RPBE run on Sm3Ru2GaGe2 (010) in Cmcm, no. 63 finished: adsorption energy of intact N2 (RPBE) = -0.60 eV
r2SCAN meta-GGA run on CsCe24O48 in C2/m, no. 12 (remark: the magnetic order is undecided) finished: net spin moment = 0.01 μB/atom
RPBE run on Lu7ZrNiCuGe6 (010) in P-1, no. 2 (remark: on (010)) finished: RPBE activation energy for N2 dissociation from the gas phase = 0.00 eV
r2SCAN meta-GGA run on Zn2PtO4 in Cm, no. 8 finished: formation energy ΔEcp relative to the most competing phases = 15 meV/atom